* SiO2(101) (α-cristobalite, 4.9 single silanols/nm²), band of the antisymmetric deformation of CH3 bonded to N (mixed with the umbrella of CH3 bonded to N; 12 modes per cell) at the reacting site after the step B-O-H* + Hf(NMe2)4 → B-O-Hf(NMe2)3* + HNMe2 (earlier: BCl3 binds at O-H and loses Cl as HCl, then H2O replaces the grafted group's Cl with OH, releasing HCl (twice)), 1.6 nm² per periodic cell: rev-vdW-DF2 (remark: not checked against measurements; the product may have lower forms) infrared intensity (per cell, field normal to the surface) 23 km/mol
* Si(100)-(2×1), with one NH2 and one H on each dimer, and every NH2 on the same side of the row, band of the antisymmetric C-H stretch of CH3 bonded to N (the lower in wavenumber of 2 such; 3 modes per cell) at the reacting site after the step N-H* + Hf(NEtMe)4 → N-Hf(NEtMe)3* + HNEtMe, 1.2 nm² cell: DFT-PBEsol (remark: not checked against measurements; the product may have lower forms; rough, from few k-points) infrared intensity (per cell, summed over both in-plane directions) 130 km/mol
* β-Si3N4(0001) with 6.0 NH2 and 6.0 NH per nm², band of the symmetric C-H stretch of CH3 bonded to N (mixed with the C-H stretch of CH3 bonded to N; 2 modes per cell) at the reacting site after the step N-H* + Mo(NtBu)2(NMe2)2 → N-Mo(NtBu)2(NMe2)* + HNMe2, 1.5 nm² cell: r2SCAN+rVV10 (remark: not checked against measurements; the product may have lower forms) infrared intensity (per cell, field normal to the surface) 50 km/mol
* Si0.5Ge0.5(100), with OH on each dimer's Si and H on its Ge, on alternate sides of the row, band of the bend of GeH bonded to three Si (2 modes per cell) at the reacting site before the step O-H* + MoO2Cl2 → O-MoO2Cl* + HCl, 1.2 nm² per periodic cell: DFT-PBEsol (remark: not checked against measurements; one random arrangement of the alloy) infrared intensity (per cell, field normal to the surface) 1.0 km/mol
* amorphous InGaZnO4 with a surface OH density of 6.9 nm⁻², band of the skeletal bend at C bonded to three C and N (mixed with the rock of CH3 bonded to C; the 2nd highest in wavenumber of 3 such; one mode per cell) at the reacting site before the step O-SiH2(NHtBu)* + H2O → O-SiH2(OH)* + tBuNH2 (earlier: SiH2(NHtBu)2 binds at O-H and loses NHtBu as tBuNH2), 1.2 nm² per periodic cell: DFT-PBEsol (remark: not checked against measurements; one small patch, and a learned potential made the glass; rough, from few k-points) infrared intensity (per cell, summed over both in-plane directions) 5.8 km/mol